First-principles data

| Compound | Symmetry | Method | Largest instantaneous local moment along one axis by DMFT [μB] | Paramagnet's largest lasting local moment along one axis by DMFT [μB] | Gap of the paramagnet by DMFT [eV] |
|---|---|---|---|---|---|
| tetragonal Ba3Fe2O6 | I4/mmm | PBEsol+DMFT at 600 K, paramagnetic | 4.69 | 4.66 | 2.04 |